DFT results

compound, symmetry, system, theory, result
Au6In2Sn, #12, "(010) facet, 8.0 Å film", vdW-DF3-opt1, surface energy γ 0.54 J m⁻²
Co8Al3Si5, P1, -, PET-OMat-S (machine-learned potential), ΔHf -0.59 eV atom⁻¹